With r²SCAN, we obtain for Hf2WB2 (space group P4/mbm) a mean atomic volume of 13 Å³ per atom.